[r²SCAN] MgHgZn2Se4 (I-42m): ion-clamped dielectric constant (r²SCAN) = 6.51